Calculated properties

Q: What does optB86b-vdW give for a bilayer of α-In2Se3 (fourfold side down) on α-In2Se3 (fourfold side up) midway between AcBbA BcCaB and AcBbA CaAbC stacking (P = 8 GPa along the layer normal, ABC notation starting at the bottom, uppercase for anion sites) (remark: not checked against measurements; a layer's own planes slip at some shifts, so it may keep its form only by symmetry; the stacking is a saddle in r2SCAN+rVV10 once the layers' own planes may shear; sensitive to the choice of valence shells)?
A: The energy (enthalpy) relative to AcBbA BcCaB stacking is 88.67 meV per unit cell and the interlayer spacing between the facing atomic planes is 2.452 Å.